Computed values

GeNiRuSi(001) surface [P2₁, No. 4], d_slab = 13.9 Å; DFT-PBE; average DOS within approximately ±0.2 eV of the Fermi level: 0.450 states/eV per atom
GeSb₂Te₄ [R3̄m, No. 166], neutral antisite germanium on the antimony sublattice (GeSb), vs. pure elements, 28 atoms/cell; DFT-r2SCAN; formation energy E_f: 0.00 eV
Co₃Ni₂Si₁₀(100) surface [C2/m, No. 12], d_slab = 10.8 Å; DFT (LDA); average DOS within approximately ±0.2 eV of the Fermi level: 0.368 states/eV per atom
B₅InN₆ [Cm, No. 8], carbon dopant on a nitrogen site (CN) (site 4 of 4), C doping level: 5.56%; LAK; net spin magnetic moment per cell: 1 μ_B; maximum local spin moment: 0.351 μ_B
TiNbRu4Al2 [R-3m], (10-10) surface, 3.7 Å film; DFT-PBEsol; average DOS within approximately ±0.2 eV of the Fermi level: 0.975 states/eV per atom
alpha-quartz SiO2 [P3121], (0001) surface, 9.2 Å film; DFT-r2SCAN; calculated electronic band gap: 4.18 eV; vs measured: bulk SiO2 (quartz, P3121): band gap 9.0 eV (approximate)
AlN₂Zr [P3̄m1, No. 164]; DFT-PBE; a-axis lattice constant: 3.018 Å; lattice parameter c: 5.388 Å
AsNa₂SbZn₂ [P4mm, No. 99], neutral sodium self-interstitial (Naᵢ), vs. pure elements, 24 atoms/cell; DFT-PBEsol; formation energy E_f: 1.19 eV
Mo₂Re₂S₇Se, free-standing 2D crystal; PET-MAD-S 1.6 (machine-learned potential); E_f: -0.66 eV per atom
α-Ta; DFT-r2SCAN; a-axis lattice constant: 3.308 Å; crystal density: 16.60 g/cc; mean nearest-neighbour distance: 2.865 Å; shortest interatomic distance: 2.865 Å; vs measured: a = 3.303 Å (cubic), density 16.65 g/cm³ (bcc)
ordered Hf₀.₇₅Ti₀.₂₅N [Pm3̄m, No. 221], oxygen dopant on a nitrogen site (ON) (next to 4 Hf and 2 Ti), 1 out of 16; optB88-vdW (remark: doubtful: it includes the strain energy of another functional's geometry); energy of substitution: -1.52 eV
ordered Cs₀.₇₅Rb₀.₂₅F [Pm3̄m, No. 221]; DFT-PBEsol; calculated electronic band gap: 5.27 eV